Calculated properties

We ran DFT-LDA on Nb3Au (Pm-3n) (remark: doubtful: it includes the strain energy of another functional's geometry) and found that its formation energy is -0.11 eV/atom. When orthorhombic CdZn4SeTe4 (Imm2, #44) is calculated with vdW-DF3-opt2, the formation energy is -0.44 eV/atom. When MgPtGa3 (I4mm) is calculated with AM05, the formation energy is -0.41 eV/atom. When hexagonal TaReSi (P-62m, #189) is calculated with TPSS, the formation energy is -0.51 eV/atom. When monoclinic Zr2GeS5Te (Cm, #8) is calculated with rVV10, the formation energy is -1.08 eV/atom. We ran GGA-PBEsol on cubic BaZn (Pm-3m, #221) and found that its formation energy is -0.13 eV/atom. When rhombohedral Sn3Te2Se (R32, #155) is calculated with PET-OMat-S (machine-learned potential), the formation energy is -0.22 eV/atom. We ran HSE on triclinic MgCd4Se4S (P1, #1) and found that its formation energy is -0.90 eV/atom. When In6BAs7 (R3m) is calculated with PET-MAD-S 1.6 (machine-learned potential), the formation energy is -0.18 eV/atom. When trigonal Pb2Sn2CdTe5 (P3m1, #156) is calculated with HSE, the formation energy is -0.39 eV/atom. When Sn2Si3Ge5 (R3m) is calculated with MS2 (remark: doubtful: it includes the strain energy of another functional's geometry), the formation energy is 0.10 eV/atom. When HfMoS3Te (P3m1) is calculated with HSE06+D3(BJ), the formation energy is -0.99 eV/atom. We ran r²SCAN on monoclinic Ga5P4Sb (Cm, #8) and found that its formation energy is -0.43 eV/atom. When monoclinic Fe2O5 (C2/m, #12) is calculated with DFT-LDA (remark: not the ground state; doubtful: it includes the strain energy of another functional's geometry), the formation energy is -1.20 eV/atom. We ran GGA-PBEsol on Al5N2P2Sb (R3m) and found that its formation energy is -0.42 eV/atom. When triclinic Cu2Hg2Sc2TeS5 (P1, #1) is calculated with WC (remark: doubtful: it includes the strain energy of another functional's geometry), the formation energy is -0.74 eV/atom. When tetragonal Ca2AuSb (P4/mmm, #123) is calculated with r²SCAN, the formation energy is -0.95 eV/atom. We ran OFR2 on cubic TaRhCo4 (F-43m, #216) (remark: doubtful: it includes the strain energy of another functional's geometry) and found that its formation energy is -0.18 eV/atom. We ran r²SCAN on tetragonal ZrTi2Ru3 (P4/mmm, #123) and found that its formation energy is -0.77 eV/atom. When tetragonal Sr2ZnMoO6 is calculated with HSE, the formation energy is -2.38 eV/atom. When hexagonal ScRhGa (P-6m2, #187) is calculated with DFT-LDA, the formation energy is -0.83 eV/atom. When rhombohedral LaAgIn2 (R3m, #160) is calculated with r2SCAN+SOC, the formation energy is -0.41 eV/atom. When Ga2Al3P5 (I-4m2) is calculated with GGA-PBEsol, the formation energy is -0.51 eV/atom. We ran PET-OMat-S (machine-learned potential) on rhombohedral MgZn3Se4 (R3m, #160) and found that its formation energy is -0.84 eV/atom.